DFT results

Ru3Rh2Al5 (space group #10) by r2SCAN -> average nearest-neighbor distance at the 14-coordinate Rh site 2.757 Å